A (100) slab of monoclinic Sc$_5$GeSe$_5$ [C2/m] (t$_{film}$ = 11.4 Å) was studied in hybrid DFT (HSE06), where its calculated VBM–CBM gap equals 0.00 eV.